r²SCAN+rVV10 run on substitutional defect Si_Se in an unsupported 1T-HfSe₂ sheet one monolayer thick (remark: a lower bound, as the guest's own compounds aren't counted; not checked against measurements) finished: E^f(q = 0) at the Hf-rich limit, Si chemical potential set by bulk Si in the diamond structure = 2.53 eV, E^f(q = 0) at the Se-rich limit, Si chemical potential set by bulk Si in the diamond structure = 4.73 eV
rev-vdW-DF2 run on substitutional Fe on the B site (Fe_B) in freestanding monolayer h-BN (remark: depends on the cell's size; not checked against measurements) finished: E_form (neutral, ref. bcc Fe and α-B) = 6.39 eV